First-principles data

compound  space group  case  functional  remark  result
Cr3Si-type Nb₃Al  -  -  r2SCAN+rVV10  -  electronic density of states near the Fermi level (within about 0.4 eV) 1.219 states/eV per atom
Zr₂CN  R-3m, rhombohedral  -  PBE+SOC  -  electronic density of states near the Fermi level (within about 0.4 eV) 0.254 states/eV per atom
SrPdZnSi₂  I-4m2, tetragonal  In_Zn center, substitution level 1/5  PBE  -  electronic density of states near the Fermi level (within about 0.4 eV) 0.314 states/eV per atom
TaSnS₂Se₂  Pm, monoclinic  neutral S_Se center (next to 2 Sn and 1 Ta), 24-atom supercell  PBE+D3(BJ)  -  electronic density of states near the Fermi level (within about 0.4 eV) 0.324 states/eV per atom
SiAl₂  I4/mmm, tetragonal  Zn_Al center, substitution level 1/18  PBEsol  -  electronic density of states near the Fermi level (within about 0.4 eV) 0.407 states/eV per atom
PtNiSi₂  Pmn2₁, orthorhombic  Zn_Ni center, substitution level 1/8  LDA  -  electronic density of states near the Fermi level (within about 0.4 eV) 0.312 states/eV per atom
TiRuO4  Cmmm  Ta substituting for Ti, 1 in 4  LDA  -  electronic density of states near the Fermi level (within about 0.4 eV) 0.585 states/eV per atom; spin polarisation in the vicinity of the Fermi level -14.52 %; total spin moment per cell 3.205 Bohr magnetons; largest on-site spin moment 0.650 Bohr magnetons
Ta₅NbN₆  Cm, monoclinic  Ru_Ta center (site 4 of 4), substitution level 1/10  PBE  -  electronic density of states near the Fermi level (within about 0.4 eV) 0.230 states/eV per atom
WMoGe₂Si₂  Amm2, orthorhombic  -  r2SCAN  -  electronic density of states near the Fermi level (within about 0.4 eV) 0.145 states/eV per atom
Nb₃Cr₃Ga₂  R32, rhombohedral  -  RPBE  doubtful  electronic density of states near the Fermi level (within about 0.4 eV) 1.041 states/eV per atom
NbSe₂  P6₃/mmc, hexagonal  neutral V_Se center, 24-atom supercell  GFN1-xTB (tight binding)  -  electronic density of states near the Fermi level (within about 0.4 eV) 0.979 states/eV per atom
Cu₁₅Al₄  P4/mmm, tetragonal  -  PBEsol  -  electronic density of states near the Fermi level (within about 0.4 eV) 0.303 states/eV per atom
NaAg₂  Fd-3m, cubic  neutral Hᵢ center, 24-atom supercell  r2SCAN  -  electronic density of states near the Fermi level (within about 0.4 eV) 0.261 states/eV per atom
WTi₃C₄  R-3m, rhombohedral  Ta_Ti center (site 2 of 2), substitution level 1/12  rVV10  -  electronic density of states near the Fermi level (within about 0.4 eV) 0.307 states/eV per atom
PdNi₇Ge₄Si₄  Pm, monoclinic  In_Ge center (site 2 of 4), 25% In doping  AM05  -  electronic density of states near the Fermi level (within about 0.4 eV) 0.312 states/eV per atom
MgAu₂PbSn₂  R3m, rhombohedral  -  PBE  -  electronic density of states near the Fermi level (within about 0.4 eV) 0.388 states/eV per atom